Simulation summary

| crystal | space group | system | functional | surface formation energy [J/m2] |
|---|---|---|---|---|
| Cs4PbMg3I12 | R-3m | (01-12) surface, another cut | r²SCAN | 0.2 |
| trigonal AlGa₂Ni₂ | P3̄m1, trigonal | (101̄0) surface, no spin | r²SCAN | 1.7 |
| tetragonal BCo₂ | I4/mcm, tetragonal | (321) surface | r²SCAN | 2.8 |
| Mg2HfSn2Se8 | C2/m | (11-1) surface | r2SCAN+rVV10 | 0.5 |
| monoclinic Li₂LuTe₄Y | P2/m, monoclinic | (001) surface | r2SCAN+rVV10 | 0.5 |
| orthorhombic ClNaO₃₂Sc₇V₇ | Fmm2, orthorhombic | (120) surface | r²SCAN | 0.7 |
| Cd9In14GeS32 | C2/m | (100) surface | r²SCAN | 0.6 |
| Ti3CuAu2 | P4/nmm | (001) surface | r²SCAN | 1.4 |